crystal & symmetry & functional & spin moment of Eu [μB] & lab value \\
\hline
CdEuGeS4 & Ama2, No. 40 & vdW-DF3-opt2 & 6.73 & - \\
EuB6 & Pm-3m & r2SCAN+D4 & 6.72 & - \\
fluorite EuF2 & - & BEEF-vdW & 6.81 & - \\
CdEuGeSe4 & Ama2, No. 40 & r2SCAN0 & 6.96 & - \\
EuPO4 & P21/c, No. 14 & rev-vdW-DF2 & 6.08 & - \\
rock salt EuO & - & vdW-DF3-opt2 & 6.54 & ordered moment 6.9 μB (rock salt, for Eu) \\
Eu3S4 & I-43d, No. 220 & PBE+D3 & 6.42 & - \\
EuLi2GeS4 & I-42m, No. 121 & revPBE+D3 & 6.78 & - \\
Cd2EuP2 & P-3m1, No. 164 & PBE0 & 6.91 & - \\
Eu & Im-3m, No. 229 & B3LYP & 7.19 & Eu (phase not stated): ordered moment 5.9 μB (for Eu, 4.2 K, neutron diffraction) \\